| formula | space group | theory | result |
|---|---|---|---|
| Bi2IBr | C2/m, #12 | r2SCAN+rVV10, averaged at 300 K | mean hole effective mass mh* 0.65 m_e |
| Na2CrSe2 | Ibam, #72 | r2SCAN+rVV10, averaged at 300 K | mean hole effective mass mh* 5.28 m_e |
| PtGeS | Pca21, #29 | a calculation of effective masses (r2SCAN on HSE06's structure, without spin-orbit coupling) | mean hole effective mass mh* 0.42 m_e; conduction-band density of states effective mass 0.69 m_e; lightest principal electron mass 0.22 m_e; heaviest principal electron mass 0.38 m_e; energy separation to the next conduction band at the CBM 0.64 eV; hole DOS mass 1.21 m_e |
| InTeI | R3m, #160 | r2SCAN+rVV10, averaged at 300 K | mean hole effective mass mh* 0.95 m_e |
| Li5AlS4 | P21/m, #11 | a calculation of effective masses (r2SCAN on HSE06's structure, without spin-orbit coupling) | mean hole effective mass mh* 1.01 m_e; conduction-band density of states effective mass 0.60 m_e; lightest principal electron mass 0.35 m_e; heaviest principal electron mass 1.69 m_e; energy separation to the next conduction band at the CBM 1.12 eV; hole DOS mass 2.01 m_e |
| CuGaSi2As4 | P-42c, #112 | a calculation of effective masses (r2SCAN on HSE06's structure, without spin-orbit coupling) | mean hole effective mass mh* 0.32 m_e; conduction-band density of states effective mass 0.17 m_e; lightest principal electron mass 0.16 m_e; heaviest principal electron mass 0.19 m_e; energy separation to the next conduction band at the CBM 0.59 eV; hole DOS mass 0.38 m_e |
| 3R-MoTe2 | R3m, #160 | r2SCAN, averaged at 300 K | mean hole effective mass mh* 1.44 m_e |
| InGaBr2 | Pmma, #51 | r2SCAN, averaged at 300 K | mean hole effective mass mh* 0.37 m_e |
| Sr2AlSbO6 | P4/mmm | a calculation of effective masses (r2SCAN on HSE06's structure, without spin-orbit coupling) | mean hole effective mass mh* 2.45 m_e; conduction-band density of states effective mass 0.34 m_e; lightest principal electron mass 0.34 m_e; heaviest principal electron mass 0.35 m_e; energy separation to the next conduction band at the CBM 3.01 eV; hole DOS mass 4.01 m_e |
| LiYAg2P2 | P-3m1, #164 | r2SCAN+rVV10, averaged at 300 K | mean hole effective mass mh* 0.189 m_e |
| Cd7In2Te10 | C2, #5 | r2SCAN+rVV10, averaged at 300 K | mean hole effective mass mh* 0.84 m_e |
| InAlTeO6 | R3 | a calculation of effective masses (r2SCAN on HSE06's structure, without spin-orbit coupling) | mean hole effective mass mh* 4.02 m_e; conduction-band density of states effective mass 0.35 m_e; lightest principal electron mass 0.35 m_e; heaviest principal electron mass 0.36 m_e; energy separation to the next conduction band at the CBM 4.59 eV; hole DOS mass 8.56 m_e |
| NaGeAs | P63mc, #186 | r2SCAN+rVV10, averaged at 300 K | mean hole effective mass mh* 0.38 m_e |
| inverse spinel MgGa2O4 | Imma | a calculation of effective masses (r2SCAN on HSE06's structure, without spin-orbit coupling) | mean hole effective mass mh* 1.85 m_e; conduction-band density of states effective mass 0.29 m_e; lightest principal electron mass 0.27 m_e; heaviest principal electron mass 0.31 m_e; energy separation to the next conduction band at the CBM 2.66 eV; hole DOS mass 4.79 m_e |
| LiZnSb | F-43m, #216 | r2SCAN, averaged at 300 K | mean hole effective mass mh* 0.26 m_e |
| CdSiN2 | I-42d, #122 | a calculation of effective masses (r2SCAN on HSE06's structure, without spin-orbit coupling) | mean hole effective mass mh* 1.14 m_e; conduction-band density of states effective mass 0.32 m_e; lightest principal electron mass 0.33 m_e; heaviest principal electron mass 0.33 m_e; energy separation to the next conduction band at the CBM 1.44 eV; hole DOS mass 2.78 m_e |